First-principles data

W(110), with half a layer of O in threefold hollows (2×1), reaction BuSH → SBu* + H* (by S-H scission, with the H going to the surface's O; BuSH = butanethiol), 1.13 nm² cell by r2SCAN+rVV10 → dTS(H–O) of the bond formed in the reaction 1.37 Å, dTS(S–H) of the bond cleaved in the reaction 1.54 Å, lower limit of the transition-state imaginary frequency 1000 1/cm